Computed values

SrIrPdGa2 (100) in P4/nmm, no. 129, 8.7 Å film; LDA (remark: doubtful); electronic DOS in a window of about ±0.2 eV centered on the Fermi energy: 0.461 states/eV per atom
L12 Ni3Fe, Si substituting for Ni, 1 in 24; r2SCAN; electronic DOS in a window of about ±0.4 eV centered on the Fermi energy: 0.664 states/eV per atom; spin polarisation in the vicinity of the Fermi level: -56.98 %; total magnetic moment per cell: 40.77 Bohr magnetons; largest on-site spin moment: 3.228 Bohr magnetons
Fr3Bi (110) in Fm-3m, no. 225, 9.9 Å film; HSE06; calculated bandgap: 0.00 eV
barium metastannate in P4/mmm, no. 123, In substituting for Sn, under -3% of biaxial strain in the (001) plane, 16.7% In; PBEsol; calculated max. energy gap near E_F: 1.792 eV; calculated E_LUMO − E_HOMO: 0.000 eV; vs measured: undoped BaSnO3 (perovskite, Pm-3m): band gap = 3.1 eV
Pb3Sn3S4Se2 in P-1, no. 2, Al substituting for Sn (next to 3 S and 3 Se), 1 in 9; HSE06; calculated E_LUMO − E_HOMO: 0.000 eV
Mg2BeCd3Te6 in P3m1, no. 156; PET-OMat-S (machine-learned potential); formation energy: -0.53 eV per atom
Cd3ZnS2Se2 in Cmm2, no. 35, Sb substituting for Se, 1 in 8; PET-OMat-S (machine-learned potential); energy of substitution: 2.17 eV
Al2SiSe in I-42d; WC; formation energy: -0.29 eV per atom